DFT results

rev-vdW-DF2 run on Al(CH3)I2 on the Al/Cu-terminated η2-CuAl(001) surface, with a the longest and b the shortest cell axis finished: zero-point energy change on adsorption = 0.01 eV, net Bader charge on the adsorbate = -0.32 e, work function change on adsorption (one adsorbate per 1.23 nm²) = 0.26 eV, highest harmonic wavenumber of the adsorbate = 3017 cm-1
rev-vdW-DF2 run on CF2O on the (111) surface of platinum finished: zero-point energy change on adsorption = 0.02 eV, net Bader charge on the adsorbate = -0.03 e, work function change on adsorption (one adsorbate per 1.29 nm²) = -0.12 eV, highest harmonic wavenumber of the adsorbate = 1873 cm-1
rev-vdW-DF2 run on CH3NC(CH3)NCH2 adsorbed on Al-terminated NiAl(100) finished: zero-point energy change on adsorption = 0.08 eV, net Bader charge on the adsorbate = -1.66 e, work function change on adsorption (one adsorbate per 1.0 nm²) = -0.84 eV, highest harmonic wavenumber of the adsorbate = 3061 cm-1
rev-vdW-DF2 run on CH3C(CH2)CH3(ads) on Ni2Al3(10-11) with Al termination finished: zero-point energy change on adsorption = -0.01 eV, net Bader charge on the adsorbate = -1.36 e, work function change on adsorption (one adsorbate per 1.21 nm²) = 0.15 eV, highest harmonic wavenumber of the adsorbate = 2955 cm-1